Compound, Space group, Functional, Alloy formation enthalpy from the R3c parent compounds LiNbO3 and LiTaO3 [meV atom⁻¹]
Li2TaNbO6, R3, PBE, 2.444